[rev-vdW-DF2] W2SSe3 [#12]: volume per atom = 20.0 Å^3/atom
[SCAN] Tl2ZnI4 [#4] (remark: doubtful: it includes the strain energy of another functional's geometry): formation energy per atom = -0.82 eV atom⁻¹
[DFT-PBE] InGa2AlO6 [#146], neutral lithium interstitial, 40-atom host supercell: theoretical max. energy gap near EF = 2.666 eV, theoretical ε(lowest unoccupied) − ε(highest occupied) = 0.000 eV
[DFT-r2SCAN] Sb2Te2S, ultrathin sheet: E_vac − E_VBM = 4.90 eV